Computed values

La4Sb2S3 in P-3m1 | HSE06+D3(BJ) (remark: without LO-TO splitting) | highest phonon wavenumber at q = 0 (without LO–TO splitting) 246 1/cm
Sr2AuSb in Fm-3m | r²SCAN (remark: without LO-TO splitting) | highest phonon wavenumber at q = 0 (without LO–TO splitting) 119 1/cm
BaCaPdCd in R3m | r²SCAN (remark: without LO-TO splitting) | highest phonon wavenumber at q = 0 (without LO–TO splitting) 195 1/cm
CdZn2STeSe in C2 | r²SCAN (remark: without LO-TO splitting) | highest phonon wavenumber at q = 0 (without LO–TO splitting) 283 1/cm